Relaxed structures from a DFT study of randomly placed Mo atoms on Ru sites in Ru (P63/mmc); 6.2 per 100 lattice sites

They can include metastable forms, forms that only their symmetry keeps from distorting, and reference structures, such as a clean host or a free molecule. Many lattices were held, and may come from another functional. Learned potentials proposed many of the starting structures, and made any amorphous part.

A periodic cell (12 Mo and 180 Ru atoms), relaxed in PBEsol with the lattice free:
192
Lattice="5.3873 -9.3329 -8.5054 10.7734 0.0001 8.5044 -5.3871 -9.3322 8.5047" pbc="T T T"
Ru 5.386 -10.875 -5.312
Ru 4.039 -8.555 -5.337
Ru 6.731 -8.551 -5.328
Ru 2.69 -12.443 -3.19
Ru 5.388 -12.445 -3.186
Ru 4.026 -10.107 -3.204
Ru 6.747 -10.1 -3.205
Ru 9.427 -10.121 -3.188
Ru 2.694 -7.771 -3.198
Ru 5.387 -7.785 -3.201
Ru 8.079 -7.769 -3.203
Ru 4.029 -5.453 -3.201
Mo 2.691 -15.561 -1.057
Ru 1.344 -13.216 -1.057
Ru 4.027 -13.221 -1.084
Ru 6.749 -13.24 -1.062
Ru 2.686 -10.909 -1.054
Mo 5.388 -10.878 -1.095
Ru 8.084 -10.914 -1.07
Ru 10.794 -10.892 -1.064
Mo 1.366 -8.576 -1.065
Ru 4.038 -8.551 -1.064
Ru 6.746 -8.554 -1.064
Ru 12.131 -8.566 -1.061
Mo 9.432 -8.544 -1.105
Ru 2.684 -6.214 -1.064
Mo 5.381 -6.213 -1.076
Ru 8.098 -6.204 -1.073
Ru 1.351 -3.879 -1.069
Ru 4.036 -3.877 -1.064
Ru 5.385 -3.112 1.042
Ru 0.007 -17.108 1.056
Ru 2.688 -17.121 1.063
Ru 1.336 -14.776 1.059
Ru 4.043 -14.793 1.072
Ru 6.734 -14.793 1.065
Mo 5.39 -12.457 1.109
Ru 8.089 -12.455 1.065
Ru 10.779 -12.461 1.059
Ru -0.009 -12.447 1.077
Ru 2.691 -12.439 1.056
Ru 1.347 -10.124 1.072
Ru 4.017 -10.106 1.072
Ru 6.736 -10.086 1.075
Mo 9.427 -10.123 1.104
Ru 12.128 -10.098 1.058
Ru 14.818 -10.116 1.056
Ru -0.001 -7.781 1.073
Ru 2.694 -7.764 1.07
Ru 5.389 -7.786 1.069
Ru 8.068 -7.767 1.067
Ru 10.789 -7.769 1.068
Ru 13.463 -7.775 1.059
Ru 1.349 -5.443 1.073
Ru 4.036 -5.439 1.082
Ru 6.727 -5.44 1.07
Ru 9.428 -5.443 1.065
Ru 0.007 -3.111 1.058
Ru 2.689 -3.103 1.064
Ru 1.346 -0.775 1.058
Ru 4.045 -17.883 3.199
Ru -0.001 -15.551 3.203
Ru 2.695 -15.561 3.165
Ru 5.386 -15.551 3.188
Ru 8.079 -15.561 3.192
Ru -1.358 -13.223 3.175
Ru 1.35 -13.216 3.188
Ru 4.028 -13.226 3.205
Ru 6.75 -13.229 3.206
Ru 9.423 -13.224 3.19
Ru 12.112 -13.228 3.182
Ru -0.006 -10.883 3.193
Ru 2.693 -10.892 3.205
Ru 5.384 -10.879 3.192
Ru 8.067 -10.904 3.21
Ru 10.781 -10.892 3.195
Ru 13.468 -10.877 3.176
Ru -1.348 -8.558 3.192
Ru 1.351 -8.56 3.184
Ru 4.04 -8.561 3.212
Ru 6.737 -8.553 3.21
Ru 9.421 -8.55 3.173
Ru 12.119 -8.558 3.197
Ru 0.013 -6.233 3.183
Ru 2.692 -6.221 3.208
Ru 5.376 -6.23 3.18
Ru 8.092 -6.233 3.197
Ru 10.777 -6.213 3.202
Ru 13.466 -6.227 3.163
Mo -1.352 -3.878 3.177
Ru 1.355 -3.892 3.189
Ru 4.037 -3.886 3.196
Mo 6.732 -3.886 3.199
Ru 9.44 -3.886 3.186
Ru 2.687 -1.558 3.18
Ru 5.394 -1.541 3.185
Ru 5.403 -17.103 5.298
Ru 8.077 -17.111 5.317
Ru 1.359 -14.781 5.304
Ru 4.047 -14.782 5.322
Ru 6.738 -14.779 5.321
Ru 9.425 -14.783 5.314
Ru 12.118 -14.773 5.306
Ru 10.766 -12.451 5.322
Ru -2.703 -12.429 5.307
Mo -0.005 -12.448 5.316
Ru 2.709 -12.432 5.315
Ru 5.393 -12.449 5.305
Ru 8.085 -12.446 5.326
Ru -1.354 -10.1 5.314
Ru 1.354 -10.1 5.313
Ru 4.035 -10.109 5.332
Ru 6.74 -10.1 5.323
Ru 9.426 -10.109 5.308
Ru 12.118 -10.115 5.308
Ru -2.7 -7.786 5.308
Ru -0.001 -7.774 5.32
Ru 2.691 -7.773 5.31
Ru 5.39 -7.777 5.314
Ru 8.076 -7.776 5.326
Ru 10.771 -7.784 5.309
Ru 1.34 -5.45 5.304
Ru 6.729 -5.455 5.32
Ru -1.344 -5.45 5.302
Ru 4.046 -5.438 5.315
Ru 9.411 -5.434 5.301
Ru 12.125 -5.436 5.307
Ru 2.695 -3.111 5.307
Ru 5.381 -3.111 5.307
Ru 8.093 -3.106 5.326
Ru 10.766 -3.123 5.321
Ru 6.73 -0.768 5.31
Ru 9.434 -17.883 7.439
Ru 8.076 -15.554 7.44
Ru 10.763 -15.56 7.444
Ru 5.397 -15.535 7.448
Ru 4.047 -13.222 7.44
Ru 6.739 -13.214 7.44
Ru 9.422 -13.231 7.442
Ru -2.694 -10.877 7.437
Ru 0.003 -10.88 7.438
Ru 2.688 -10.884 7.43
Ru 5.39 -10.89 7.433
Ru 8.08 -10.892 7.446
Ru 10.753 -10.894 7.441
Ru -4.056 -8.564 7.439
Ru -1.337 -8.562 7.444
Ru 1.352 -8.555 7.442
Ru 9.405 -8.569 7.437
Ru 4.041 -8.549 7.438
Ru 0.016 -6.222 7.446
Ru 2.702 -6.227 7.441
Ru 5.375 -6.222 7.446
Ru 8.065 -6.227 7.446
Mo 10.767 -6.189 7.429
Ru 6.734 -3.897 7.423
Ru 10.771 -1.555 7.434
Ru 8.074 -1.54 7.44
Ru 1.353 -13.204 7.459
Ru 6.727 -8.554 7.45
Ru 4.038 -3.892 7.45
Ru 9.421 -3.88 7.455
Ru 6.738 -14.771 9.568
Ru 9.43 -14.787 9.56
Ru 5.388 -12.454 9.564
Ru 2.702 -12.441 9.565
Ru 8.086 -12.438 9.558
Ru -1.352 -10.112 9.577
Ru 1.341 -10.11 9.571
Mo 4.043 -10.103 9.571
Ru 6.745 -10.109 9.567
Ru 9.426 -10.107 9.562
Ru 0 -7.774 9.567
Ru 2.692 -7.778 9.569
Ru 5.397 -7.775 9.572
Ru 8.081 -7.776 9.568
Ru 4.039 -5.441 9.57
Ru 6.742 -5.446 9.574
Ru 9.422 -5.445 9.574
Ru 8.068 -3.107 9.563
Ru 6.738 -13.21 11.686
Ru 2.689 -10.873 11.705
Ru 5.393 -10.891 11.698
Ru 8.085 -10.89 11.695
Ru 1.353 -8.562 11.69
Ru 6.726 -8.561 11.688
Ru 4.046 -8.546 11.7
Ru 5.384 -6.227 11.69
Ru 8.066 -6.237 11.709
Ru 4.038 -10.108 13.813
Ru 6.733 -10.105 13.82
Ru 5.398 -7.772 13.823

A periodic cell (12 Mo and 180 Ru atoms), relaxed in PBEsol with the lattice free:
192
Lattice="-8.0782 9.3283 -4.2519 -2.6926 4.6616 12.7501 10.7834 9.3378 -0.0025" pbc="T T T"
Ru -6.731 8.558 -3.208
Ru -5.381 10.886 -3.195
Ru -2.695 10.89 -3.19
Ru -4.029 13.217 -3.194
Ru -1.347 13.216 -3.193
Ru 0.006 15.558 -3.193
Ru 2.684 15.563 -3.212
Ru 1.344 17.886 -3.188
Mo -4.024 5.433 -1.086
Ru -1.323 5.43 -1.065
Ru 1.359 5.44 -1.063
Ru -5.369 7.799 -1.083
Ru -2.689 7.79 -1.074
Ru -0.006 7.767 -1.067
Ru 2.702 7.762 -1.064
Ru -6.718 10.126 -1.069
Ru -4.047 10.114 -1.072
Ru -1.34 10.117 -1.071
Mo 1.32 10.094 -1.062
Mo 4.081 10.106 -1.068
Ru 6.751 10.1 -1.053
Ru -5.375 12.441 -1.081
Ru -2.692 12.448 -1.059
Ru 0.004 12.448 -1.072
Ru 5.398 12.449 -1.063
Ru 8.12 12.442 -1.058
Ru 2.69 12.462 -1.055
Ru -1.346 14.783 -1.078
Ru 1.335 14.774 -1.073
Ru 4.047 14.765 -1.068
Ru -0.003 17.103 -1.069
Mo 2.708 17.117 -1.063
Ru -2.69 10.887 1.047
Ru -1.342 13.225 1.048
Ru -0.004 15.556 1.05
Ru 0.004 1.561 1.074
Ru -1.342 3.886 1.074
Ru 1.351 3.888 1.061
Ru -2.667 6.239 1.061
Ru 0.014 6.214 1.065
Ru 2.7 6.224 1.054
Ru 5.387 6.217 1.062
Ru 1.352 8.538 1.064
Ru 4.042 8.541 1.067
Ru 6.736 8.55 1.062
Ru -6.738 8.573 1.066
Ru -4.024 8.552 1.06
Ru -1.333 8.554 1.053
Ru -8.079 10.878 1.052
Ru -5.388 10.893 1.063
Ru -0.004 10.896 1.084
Ru 2.704 10.886 1.067
Ru 5.399 10.887 1.085
Ru 8.098 10.883 1.054
Ru -6.724 13.222 1.051
Ru -4.039 13.229 1.051
Ru 1.347 13.223 1.053
Ru 4.055 13.207 1.061
Ru 6.738 13.203 1.072
Ru -2.688 15.54 1.059
Ru 2.664 15.553 1.062
Mo 5.379 15.575 1.056
Ru -1.337 17.878 1.062
Ru 1.346 17.888 1.071
Ru 0.002 3.112 3.194
Mo -4.028 5.427 3.207
Ru -1.317 5.44 3.191
Ru 4.04 5.448 3.18
Ru 1.358 5.452 3.181
Ru -5.377 7.784 3.197
Ru -2.688 7.786 3.19
Ru 0 7.769 3.193
Ru 2.706 7.775 3.203
Ru 5.392 7.775 3.193
Ru -6.728 10.11 3.198
Ru -4.048 10.104 3.181
Ru -1.337 10.093 3.185
Ru 1.356 10.097 3.176
Ru 4.048 10.102 3.184
Ru 6.75 10.103 3.197
Ru 9.432 10.122 3.18
Mo -8.074 12.446 3.18
Ru -5.381 12.436 3.183
Mo -2.685 12.443 3.186
Ru 0.017 12.45 3.187
Ru 2.691 12.44 3.194
Ru 5.386 12.439 3.198
Ru 8.107 12.428 3.188
Ru -4.032 14.787 3.185
Ru -1.338 14.789 3.186
Ru 1.343 14.776 3.198
Ru 4.043 14.773 3.186
Ru -2.688 17.109 3.183
Ru 0.008 17.104 3.188
Ru 2.703 17.115 3.17
Ru 1.344 19.442 3.186
Ru -1.352 3.885 5.304
Ru -2.682 6.233 5.32
Ru 0.013 6.215 5.319
Ru 2.7 6.216 5.315
Ru -1.341 8.541 5.316
Ru 1.347 8.535 5.312
Ru -4.027 8.554 5.307
Ru 4.046 8.555 5.316
Ru -8.073 10.878 5.316
Ru -5.387 10.89 5.306
Ru -2.704 10.881 5.318
Mo 0.002 10.888 5.31
Ru 2.713 10.87 5.311
Ru 5.397 10.87 5.321
Ru 8.089 10.889 5.313
Ru -9.432 13.218 5.316
Ru -6.724 13.221 5.314
Ru -4.04 13.221 5.316
Ru -1.351 13.233 5.318
Ru 1.352 13.237 5.315
Mo 4.051 13.215 5.303
Ru 6.754 13.213 5.323
Ru 0.003 15.55 5.307
Ru -5.388 15.554 5.31
Ru -2.691 15.556 5.304
Ru 2.681 15.572 5.3
Ru 5.4 15.561 5.319
Ru -4.036 17.878 5.308
Ru -1.347 17.887 5.3
Ru 1.357 17.896 5.321
Ru 4.042 17.894 5.3
Ru 0.007 20.217 5.306
Ru -1.34 5.452 7.441
Ru 1.357 5.456 7.436
Ru -5.37 7.788 7.428
Ru -2.697 7.783 7.448
Ru 0.002 7.777 7.44
Ru 2.699 7.786 7.436
Ru -4.035 10.103 7.437
Ru -1.343 10.104 7.447
Ru 1.36 10.099 7.438
Ru 4.044 10.109 7.433
Ru 6.747 10.113 7.444
Ru -8.071 12.443 7.413
Ru -5.383 12.438 7.44
Ru -2.694 12.437 7.416
Ru 0.005 12.448 7.436
Ru 2.696 12.429 7.439
Ru -6.726 14.778 7.437
Ru -4.035 14.776 7.431
Ru -1.35 14.77 7.442
Ru 1.355 14.773 7.444
Ru 4.045 14.768 7.433
Ru 6.75 14.771 7.41
Ru -5.381 17.103 7.438
Ru -2.688 17.112 7.421
Ru -0.002 17.109 7.41
Ru 2.704 17.112 7.414
Ru -1.34 19.437 7.429
Ru 1.358 19.447 7.419
Ru 0.012 21.769 7.447
Ru -6.731 10.109 7.457
Ru 5.395 12.444 7.454
Ru 8.088 12.438 7.452
Ru -5.369 10.896 9.547
Ru 0.009 10.882 9.549
Ru 0 15.541 9.542
Ru 2.69 15.547 9.548
Ru -2.696 15.557 9.546
Ru 4.053 17.892 9.536
Ru -2.678 6.227 9.565
Ru 0.013 6.212 9.56
Ru -1.342 8.544 9.57
Ru 1.352 8.548 9.566
Ru -4.025 8.552 9.568
Ru -8.08 10.9 9.561
Ru -2.683 10.891 9.562
Ru 2.701 10.874 9.578
Ru 5.391 10.884 9.571
Ru -6.728 13.22 9.553
Ru -4.023 13.222 9.555
Ru -1.356 13.199 9.56
Ru 1.357 13.209 9.568
Ru 4.041 13.204 9.551
Ru 6.745 13.209 9.571
Mo 5.407 15.55 9.56
Ru -1.353 17.886 9.553
Mo 1.356 17.875 9.568
Ru -1.339 5.451 11.687
Ru -2.69 7.771 11.693
Ru 0.011 7.77 11.686
Ru 1.35 10.097 11.686
Ru 4.054 10.1 11.685
Ru 2.71 12.426 11.689
Ru 5.396 12.439 11.678
Ru 6.767 14.771 11.682

A periodic cell (12 Mo and 180 Ru atoms), relaxed in PBEsol with the lattice free:
192
Lattice="1.3488 -2.3352 12.7433 -12.1355 -7.0077 -0.0008 6.7316 -11.6619 -4.2439" pbc="T T T"
Ru -5.404 -17.129 -3.182
Ru -2.711 -17.111 -3.192
Ru -4.054 -14.777 -3.174
Ru -1.358 -14.783 -3.199
Ru 1.323 -14.787 -3.202
Ru -0.024 -12.435 -3.173
Mo 2.689 -12.444 -3.184
Ru 5.393 -12.436 -3.183
Ru 4.05 -10.101 -3.177
Ru -4.049 -17.881 -1.067
Ru -5.406 -15.562 -1.073
Ru -2.7 -15.556 -1.075
Ru -0.018 -15.549 -1.061
Ru -6.733 -13.227 -1.053
Ru -4.059 -13.21 -1.074
Ru -1.362 -13.223 -1.07
Ru 1.336 -13.202 -1.062
Ru 4.042 -13.199 -1.053
Ru -8.095 -10.882 -1.08
Ru -5.401 -10.896 -1.059
Ru -2.699 -10.886 -1.053
Ru -0.012 -10.881 -1.079
Ru 2.686 -10.875 -1.055
Ru 5.387 -10.884 -1.059
Ru -6.745 -8.55 -1.06
Ru -4.05 -8.556 -1.073
Ru 1.34 -8.556 -1.063
Ru -1.352 -8.545 -1.072
Ru 4.04 -8.54 -1.06
Ru -2.703 -6.221 -1.077
Ru 0.004 -6.22 -1.067
Ru 2.682 -6.222 -1.062
Ru 1.353 -3.892 -1.06
Ru -2.709 -17.126 1.049
Ru -2.701 -12.435 1.049
Ru -1.356 -10.1 1.048
Ru -2.709 -7.779 1.046
Ru 1.334 -5.429 1.049
Ru -2.703 -3.119 1.036
Ru 0.012 -3.099 1.04
Ru -5.401 -17.132 1.069
Ru -6.767 -14.794 1.055
Mo -4.052 -14.781 1.058
Ru -1.349 -14.798 1.07
Ru 1.336 -14.791 1.089
Mo -8.099 -12.45 1.065
Ru 5.386 -12.45 1.065
Ru -5.404 -12.429 1.064
Mo -0.022 -12.436 1.084
Ru 2.698 -12.437 1.05
Ru -9.453 -10.111 1.055
Ru -6.74 -10.103 1.057
Ru -4.059 -10.108 1.054
Ru 1.34 -10.118 1.06
Ru 4.035 -10.104 1.056
Ru -10.784 -7.777 1.058
Ru -8.095 -7.784 1.063
Ru -5.4 -7.773 1.059
Ru -0.007 -7.784 1.065
Ru 2.686 -7.784 1.06
Ru -4.049 -5.457 1.05
Ru -1.359 -5.464 1.055
Ru -6.751 -5.449 1.063
Mo -1.306 -3.879 3.139
Ru -4.055 -17.901 3.18
Mo -1.357 -17.894 3.193
Ru -5.397 -15.564 3.18
Ru -2.703 -15.551 3.205
Ru -0.008 -15.554 3.195
Ru 2.692 -15.562 3.184
Ru -6.737 -13.233 3.204
Ru -4.061 -13.223 3.19
Ru -1.351 -13.239 3.201
Ru 1.36 -13.218 3.203
Ru 4.039 -13.216 3.205
Ru 6.738 -13.207 3.203
Ru -8.084 -10.873 3.181
Ru -5.419 -10.897 3.178
Mo -2.697 -10.893 3.182
Ru -0.003 -10.883 3.2
Ru 2.695 -10.887 3.183
Ru 5.372 -10.889 3.18
Ru -9.442 -8.557 3.181
Ru -6.742 -8.561 3.179
Ru 1.357 -8.567 3.181
Ru -4.053 -8.548 3.183
Ru -1.355 -8.546 3.18
Ru 4.04 -8.549 3.181
Ru -8.093 -6.23 3.193
Ru -5.405 -6.235 3.181
Ru -2.701 -6.239 3.182
Ru 0.014 -6.227 3.179
Ru 2.682 -6.227 3.189
Mo -4.067 -3.899 3.181
Ru 1.361 -3.894 3.183
Ru 0.013 -1.531 3.187
Ru -4.051 -19.46 5.313
Mo -5.402 -17.13 5.32
Ru -2.702 -17.108 5.336
Ru 0.001 -17.114 5.318
Ru -6.759 -14.789 5.317
Ru -4.051 -14.771 5.314
Ru -1.353 -14.788 5.329
Ru 1.334 -14.781 5.319
Ru 4.021 -14.783 5.329
Ru -2.703 -12.456 5.332
Ru 5.39 -12.458 5.311
Ru -8.105 -12.441 5.29
Ru -5.395 -12.44 5.319
Ru -0.007 -12.443 5.3
Ru 2.695 -12.448 5.309
Ru -9.447 -10.121 5.315
Ru -6.741 -10.12 5.322
Ru -4.064 -10.118 5.318
Ru -1.357 -10.135 5.332
Ru 1.343 -10.128 5.324
Ru 4.028 -10.106 5.311
Ru -10.79 -7.773 5.306
Ru -8.088 -7.803 5.302
Ru -5.406 -7.79 5.317
Ru -2.713 -7.795 5.307
Mo 0.004 -7.812 5.315
Ru 2.713 -7.777 5.32
Ru -4.058 -5.457 5.313
Ru -6.744 -5.449 5.304
Mo -1.382 -5.43 5.341
Ru 1.354 -5.429 5.317
Ru -2.707 -3.11 5.333
Ru 0.022 -3.105 5.322
Ru -4.042 -17.909 7.45
Ru -1.351 -17.89 7.427
Ru -5.381 -15.561 7.447
Ru -2.706 -15.556 7.442
Ru -0.004 -15.555 7.441
Ru 2.684 -15.556 7.427
Mo -6.745 -13.229 7.434
Ru -4.044 -13.231 7.448
Ru -1.34 -13.223 7.444
Ru 1.348 -13.221 7.438
Ru 4.043 -13.218 7.44
Ru 6.734 -13.218 7.438
Ru -8.091 -10.881 7.432
Ru -5.396 -10.889 7.443
Ru -2.698 -10.89 7.429
Ru -0.005 -10.892 7.441
Ru 2.691 -10.896 7.436
Ru 5.379 -10.891 7.443
Ru -9.451 -8.565 7.436
Ru -6.733 -8.572 7.44
Ru -4.04 -8.552 7.447
Ru -1.36 -8.562 7.45
Ru 1.357 -8.561 7.448
Ru 4.036 -8.565 7.436
Ru -5.388 -6.232 7.44
Ru 2.682 -6.23 7.432
Ru -1.348 -3.876 7.448
Ru 1.353 -3.902 7.441
Ru -2.695 -6.238 7.456
Ru 0.001 -6.222 7.452
Ru -5.406 -17.112 9.541
Ru -4.054 -14.778 9.549
Ru -1.359 -14.781 9.547
Ru -0.011 -12.443 9.549
Ru -6.751 -14.795 9.585
Ru -8.108 -12.444 9.552
Ru -5.387 -12.449 9.561
Ru -2.703 -12.447 9.56
Ru 2.681 -12.441 9.55
Ru -9.435 -10.122 9.558
Ru -6.743 -10.124 9.559
Ru -4.049 -10.117 9.561
Ru -1.358 -10.124 9.562
Ru 1.341 -10.114 9.565
Ru 4.034 -10.11 9.564
Ru -8.092 -7.796 9.564
Ru -5.401 -7.786 9.559
Ru -2.7 -7.784 9.575
Ru -0.006 -7.786 9.559
Ru 2.694 -7.767 9.556
Ru -4.047 -5.451 9.555
Ru -1.357 -5.453 9.551
Ru 1.35 -5.45 9.568
Ru 0.011 -3.109 9.559
Ru -8.082 -10.893 11.685
Ru -9.442 -8.559 11.686
Ru -6.738 -8.567 11.686
Ru -4.054 -8.558 11.68
Ru -5.391 -6.238 11.68
Ru -2.696 -6.23 11.689
Ru 0.002 -6.231 11.681
Ru -1.335 -3.888 11.656
Ru 1.35 -3.879 11.673
